At the r²SCAN+D3(BJ) level, C2H4N2S2 (space group P2_1/c) (at 1 gigapascals) (remark: without LO-TO splitting) shows a highest phonon wavenumber at q = 0 (without LO–TO splitting) of 3209 cm-1. At the PBEsol level, B2Al2P3Sb (space group Cm) (remark: without LO-TO splitting) shows a highest phonon wavenumber at q = 0 (without LO–TO splitting) of 717 cm-1. At the SevenNet-0 (machine-learned potential) level, Sc4P2Se3 (space group C2/m) (remark: without LO-TO splitting) shows a highest phonon wavenumber at q = 0 (without LO–TO splitting) of 345 cm-1. At the r²SCAN+D3(BJ)-ATM level, C9H6FNO3Te (space group P-1) (remark: without LO-TO splitting) shows a highest phonon wavenumber at q = 0 (without LO–TO splitting) of 3258 cm-1. According to SevenNet-l3i5 (machine-learned potential), Au9Li2Cu (space group Cmmm) (remark: without LO-TO splitting) has a highest phonon wavenumber at q = 0 (without LO–TO splitting) of 419 cm-1. At the PBEsol level, Tl2SnF6 (space group Fm-3m) (remark: without LO-TO splitting) shows a highest phonon wavenumber at q = 0 (without LO–TO splitting) of 539 cm-1. According to SevenNet-0 (machine-learned potential), TlRuCrO6 (space group P312) (remark: without LO-TO splitting) has a highest phonon wavenumber at q = 0 (without LO–TO splitting) of 559 cm-1. At the LDA level, Cs2AgCoCl6 (space group P-3m1) (remark: without LO-TO splitting) shows a highest phonon wavenumber at q = 0 (without LO–TO splitting) of 333 cm-1. According to PET-OMat-S (machine-learned potential), Al6AsSb5 (space group Pmm2) (remark: without LO-TO splitting) has a highest phonon wavenumber at q = 0 (without LO–TO splitting) of 337 cm-1. According to PBEsol, ordered Hf0.5Ti0.5MoO5 (space group P-1) (remark: without LO-TO splitting) has a highest phonon wavenumber at q = 0 (without LO–TO splitting) of 964 cm-1. According to PET-OMat-S (machine-learned potential), BeAg2GeS4 (space group I-4) (remark: without LO-TO splitting) has a highest phonon wavenumber at q = 0 (without LO–TO splitting) of 497 cm-1. At the PBEsol level, La2PdNiBi2 (space group P-6m2) (remark: without LO-TO splitting) shows a highest phonon wavenumber at q = 0 (without LO–TO splitting) of 182 cm-1. According to PBEsol+D3(BJ), orthorhombic mercury oxide (uniaxially strained by +1.5% along [100], zero transverse strain) (remark: doubtful: it relaxed to a cell whose proportions differ from the given one's by over 8%; without LO-TO splitting) has a highest phonon wavenumber at q = 0 (without LO–TO splitting) of 460 cm-1. According to PBEsol, Mg2LaSbO6 (space group R3) (remark: without LO-TO splitting) has a highest phonon wavenumber at q = 0 (without LO–TO splitting) of 653 cm-1. At the PBEsol level, ordered CaZn2Al0.5Ga1.5 (space group C222) (remark: without LO-TO splitting) shows a highest phonon wavenumber at q = 0 (without LO–TO splitting) of 268 cm-1. At the PET-MAD-S 1.6 (machine-learned potential) level, ordered Si0.5Ge0.2Sn0.3 (space group Imm2) (remark: without LO-TO splitting) shows a highest phonon wavenumber at q = 0 (without LO–TO splitting) of 443 cm-1.